Simulation summary

At the HSE06 level, a nearest-neighbor C_{N}–Oᵢ pair in beta-silicon nitride (charge 0, spin 1/2, on the N site with 3 Si at a mean 1.74 Å, about Cs symmetry, nucleus: Si with 3 N at 1.72 to 1.73 Å and 1 C at 1.89 Å, 2.54 Å from the atom with the most spin, mean of 2 alike) shows a N↑ − N↓ in the atom's Voronoi cell of 0.052 electrons, an integrated s spin density inside the atomic PAW sphere of 0.013 electrons, a PAW-sphere p spin population of the atom of 0.028 electrons and a d-orbital spin population in the atom's PAW sphere of 0.006 electrons. According to HSE06, the point defect v_{O} in cubic yttrium oxide (space group Ia3̄) (charge -1, spin 1/2, about C1 symmetry, nucleus: Y with 6 O at 2.24 to 2.38 Å, 3.9 Å from the atom with the most spin) has a N↑ − N↓ in the atom's Voronoi cell of 0.088 electrons, an integrated s spin density inside the atomic PAW sphere of 0.003 electrons, a PAW-sphere p spin population of the atom of 0.013 electrons, a d-orbital spin population in the atom's PAW sphere of 0.043 electrons and a f-projected spin magnetization within the atom's PAW sphere of 0.003 electrons.